Simulation summary

According to DFT-r2SCAN, substitutional Tc on the Zr site (Tc_Zr) in monoclinic ZrO2 [P2_1/c] (spin-polarized, total moment 2 μB at charge state -1 and 1 μB at charge state -2) (remark: the spin is unsure; such energies were too low in their lab check) has a vertical defect-to-conduction-band transition energy, initial charge -2 of 0.87 eV.
According to HSE06 on r2SCAN geometries, an O atom (bonded to 2 In and 1 Ga; 3.74 Å from the defect) at interstitial H (charge +1; as a hydroxyl; nearest metals In at 2.5 Å, In at 2.6 Å, In at 2.8 Å, Ga at 2.8 Å and In at 3.1 Å) in amorphous InGaO_x (In/Ga = 2/1) (remark: such values missed their lab check; a learned potential made the glass) has an oxygen-17 quadrupolar coupling C_Q of 5.31 MHz.
At the PBEsol ΔSCF on r2SCAN+rVV10 geometries level, a surface C atom (bonded to 3 H, and to Cl of the adsorbate; 0.4 Å above the adsorbate-free surface's top heavy atom) beside reacted SiCl4 (split into Cl3Si (on O) and CH3Cl (with CH3 from the slab, with no bond to the surface)) on α-cristobalite SiO2(101) slab carrying 4.9 OCH3 per nm² of surface (adsorption density 0.61 nm⁻²) (remark: its lab check passed, but had no case like this; other products may be lower) shows a BE(C 1s) relative to E_vac of the surface prior to adsorption (single-line experimental calibration) of 290.49 eV.
According to r2SCAN+rVV10, the band of the umbrella of CH3 bonded to C (2 modes per cell) at the reacting site after the step O-H* + GaEt3 → O-GaEt2* + C2H6 on OH-covered monoclinic HfO2(-111) (2.3 terminal OH nm⁻², 2.3 bridging OH nm⁻²) (cell covering 1.3 square nanometres) (remark: not checked against measurements; the product may have lower forms) has an infrared intensity I_⊥ (per cell, field perpendicular to the surface plane) of 0.6 km/mol.
According to r2SCAN+rVV10, the band of the symmetric C-H stretch of CH3 bonded to Al (2 modes per cell) at the reacting site before the step O-H* + O-AlMe2* → (O)2AlMe* + CH4 (earlier: AlMe3 monomer binds at O-H and loses Me as CH4) on amorphous InGaZnO4 with 6.9 OH per nm² (1.2 nm² cell) (remark: not checked against measurements; one small patch, and a learned potential made the glass; noisy force constants) has an infrared intensity I_⊥ (per cell, field perpendicular to the surface plane) of 5.6 km/mol.
At the DFT-r2SCAN level, an In atom (with a share of the trapped electrons; neighbours O at 2.13, 2.23, 2.25 and 2.53 Å; nearest metal In at 2.96 Å; 1.79 Å from the defect) at an O vacancy (charge 0; the missing O was bonded to 4 In; nearest metals In at 1.8 Å, In at 2.1 Å, In at 2.2 Å, In at 2.8 Å and In at 3.5 Å) in amorphous In-Ga-Zn-O (In:Ga:Zn = 4:1:1) (remark: such values missed their lab check, which had only other elements; a learned potential made the glass; includes a lasting rearrangement of the glass; the sign means little, as η is near 1) shows a ¹¹⁵In quadrupolar coupling constant C_Q of 274 MHz and an asymmetry η_Q of the quadrupole coupling tensor of 0.91.
According to DFT-r2SCAN, Ga on Si's site near the interface of Si3N4 on the polar faces of Al0.25Ga0.75N (1.9 Å into the amorphous Si3N4 from interface 1, the metal face, (0001), of Al0.25Ga0.75N against Si3N4, at a site bonded to 4 N) (remark: one site in one model; the glass itself may hold the carrier; includes a wider rearrangement of the stack; involves a charge at which the stack's own anions bond to each other; the defect moves or rebonds away from this site; the same calculation in HSE06 missed its lab check) has an E_t − E_v (+1/-1), Al0.25Ga0.75N of 0.99 eV.
According to HSE06-D3//r2SCAN+rVV10, RuCp2 adsorbed on amorphous Ta2O5 with 4.7 OH per nm² (molecular adsorption, coverage 0.79 nm⁻²) (remark: not checked against measurements; one small patch, and a learned potential made the glass; the surface is metastable, as it has a lower form) has an E_ads (negative for stable adsorption) of -1.29 eV.